Computed values

Formula, Space group, Case, Method, Remark, Result, measured
RbBiO2, #15, -, r²SCAN, without LO-TO splitting, top optical phonon 554 cm⁻¹, -
WMoO6, -, sheet, PBEsol, -, mean electron mass 0.52 electron masses, -
Hf2P3I3, Pm, +2% biaxial strain in the (001) plane, PBE+D3(BJ), -, longest distance from P to its first shell of neighbours 2.218 Å; strain normal to the (001) plane -1.519 %, -
LiAgSe, #129, -, PBE+D3(BJ), -, volume 17.4 Å³ per atom, -
magnesium metatitanate (MgTiO3), #99, -, B3LYP, -, calculated band gap 4.93 eV, "MgTiO3 (geikielite, R-3): band gap 3.7 eV"
ordered Ga0.5Al0.5As0.5Sb0.5, #160, at 1 gigapascals, PET-MAD-S 1.6 (machine-learned potential), -, volume 25.4 Å³ per atom, -
AgIn, #6, -, LDA, -, density of states within about 0.2 eV of the Fermi level 0.306 states/eV per atom, -
W2Mo, #139, -, PET-OMat-S (machine-learned potential), -, energy of formation -0.01 eV per atom, -